Calculated properties

At the PET-MAD-S 1.6 (machine-learned potential) level, BaScS$_2$F (P4/mmm) shows a lowest optical-branch frequency at the BZ center (negative for an imaginary mode) of 75.06 cm^-1, a mean phonon thermal conductivity κ$_{ph}$ at a temperature of 300 K of 4.858 W m⁻¹ K⁻¹, a phonon thermal conductivity perpendicular to the c-axis at 300 K of 4.587 W m⁻¹ K⁻¹, a phonon thermal conductivity along the c-axis at 300 K of 5.399 W m⁻¹ K⁻¹ and an average κ$_L$ at 300 K (isotopically pure) of 4.874 W m⁻¹ K⁻¹. At the DD-RSH-CAM level, the calcium magnesium oxide Ca$_3$MgO$_4$ (Cmmm) (ε = +1.6% along [001], all other strain components zero) shows a calculated energy band gap of 7.2 eV. At the hybrid DFT (HSE06) level, ordered ScAl$_{0.5}$In$_{0.5}$ (Fm-3m) shows a lowest optical-branch frequency at the BZ center (negative for an imaginary mode) of 172.8 cm^-1. According to PET-MAD-S 1.6 (machine-learned potential), the titanium platinum silicide TiPtSi (F-43m) ((110) biaxial strain, ε$_∥$ = +3%, ε$_⊥$ = 0) has an E$_{strained}$ − E$_{unstrained}$ of 37.32 meV atom⁻¹ and a mean in-plane stress σ$_∥$ (positive = tensile) of 10.83 GPa.